compound  system  theory  remark  reaction energy per added molecule (on going from 3.64 to 4.55 per nm², negative if favourable) [eV]
clean copper (111) surface  ordered monolayer of the amine C4H11N (R-NH2 → RNH2*, R = butyl)  BEEF-vdW on rev-vdW-DF2 geometries  not checked against measurements; a small difference, which magnifies errors  -0.9